## W2S3Te in No. 31
r²SCAN+D3(BJ) results
directionally averaged hole effective mass (harmonic mean): 0.824 m_e

## Cs2SnSe3 in No. 12
LDA results
directionally averaged hole effective mass (harmonic mean): 1.222 m_e

## Sc2CO5 in No. 44
PBE+D3(BJ) results
remark: doubtful
directionally averaged hole effective mass (harmonic mean): 1.524 m_e

## Cd4HgTe5 in Imm2, +1% uniaxial strain along [100]
LDA results
directionally averaged hole effective mass (harmonic mean): 0.091 m_e
ΔE vs. the undeformed cell: 0.412 meV atom⁻¹
uniaxial stress (+ tensile, − compressive): 0.398 GPa

## HgZnS2 in No. 186, +1.5% uniaxial deformation along [1-100]
PBE results
directionally averaged hole effective mass (harmonic mean): 0.148 m_e
ΔE vs. the undeformed cell: 0.865 meV atom⁻¹
uniaxial stress (+ tensile, − compressive): 0.842 GPa

## calcite-type ScBO3 in No. 167, (11-20) in-plane biaxial strain of -1%
PBE results
remark: doubtful
directionally averaged hole effective mass (harmonic mean): 1.587 m_e

## BaPbSn2O6 in No. 6
PBEsol results
directionally averaged hole effective mass (harmonic mean): 1.237 m_e

## ScInGaN3 in No. 15
PBE results
directionally averaged hole effective mass (harmonic mean): 0.860 m_e
Hill shear modulus: 103.2 GPa
Hill-averaged Young's modulus: 260.2 GPa
highest phonon frequency at q = 0 for the cell used in the calculation: 603.5 cm⁻¹
total energy with respect to the Imm2-ordered phase: -0.338 meV atom⁻¹

## Hf3SiO8 in C2/m
PBE results
directionally averaged hole effective mass (harmonic mean): 2.375 m_e

## RbAgI2 in No. 164
r2SCAN results
directionally averaged hole effective mass (harmonic mean): 0.892 m_e

## 21R-SiC in No. 160, -0.75% uniaxial deformation along [1-100]
PBEsol results
directionally averaged hole effective mass (harmonic mean): 0.677 m_e
ΔE vs. the undeformed cell: 0.861 meV atom⁻¹
uniaxial stress (+ tensile, − compressive): -3.498 GPa
expt.: unstrained SiC (α, P63mc): hole mass 1 m_e (weighted average)

## BaSrZr2O6 in No. 44
MS2 results
remark: doubtful: the cell may not be fully relaxed
directionally averaged hole effective mass (harmonic mean): 1.290 m_e

## MgZn3S2Se2 in P3m1
WC results
directionally averaged hole effective mass (harmonic mean): 0.328 m_e

## CdP2 in No. 98, sheared by +4.5% between the [110] and [001] axes
r2SCAN results
directionally averaged hole effective mass (harmonic mean): 0.543 m_e
ΔE vs. the undeformed cell: 5.943 meV atom⁻¹
shear stress: 1.877 GPa

## Cd2ZnSeTe2 in No. 44, (100) in-plane biaxial strain of +2%
PBEsol results
remark: doubtful: the gap is so narrow that the bands may be inverted
directionally averaged hole effective mass (harmonic mean): 0.093 m_e

## CdZrO2Br2 in P4mm, on the lattice of PbZrO2Br2
GLLB-SC results
remark: doubtful
directionally averaged hole effective mass (harmonic mean): 1.863 m_e

## antifluorite Mg2Ge in No. 225, at 0.5 GPa
r²SCAN+rVV10 results
directionally averaged hole effective mass (harmonic mean): 0.204 m_e
expt.: Mg2Ge (CaF2 type, Fm-3m) at ambient pressure: hole mass 0.31 m_e (single value for the two degenerate upper valence bands)

## Mg2CdZnO4 in No. 44
PBE+D3 results
directionally averaged hole effective mass (harmonic mean): 0.738 m_e

## LiLaTi2O6 in No. 121
BLYP results
directionally averaged hole effective mass (harmonic mean): 2.278 m_e

## Mg3HgO4 in No. 8
PBE results
remark: doubtful
directionally averaged hole effective mass (harmonic mean): 2.582 m_e

## Al3AsSb2 in No. 119
AM05 results
directionally averaged hole effective mass (harmonic mean): 0.180 m_e

## Cd3SSe2 in No. 8, -1.5% uniaxial deformation along [001]
PBEsol results
directionally averaged hole effective mass (harmonic mean): 0.239 m_e
ΔE vs. the undeformed cell: 1.228 meV atom⁻¹
uniaxial stress (+ tensile, − compressive): -0.876 GPa

## Al6P5N in No. 157
LAK results
directionally averaged hole effective mass (harmonic mean): 0.479 m_e

## KNaMgF4 in No. 107, biaxially strained by -3.6% in the (001) plane, cell otherwise fixed
PBE+rVV10L results
remark: doubtful
directionally averaged hole effective mass (harmonic mean): 3.760 m_e